InAl2 (P-3m1) / DFT (PBEsol) / volume: 19.6 Å³ per atom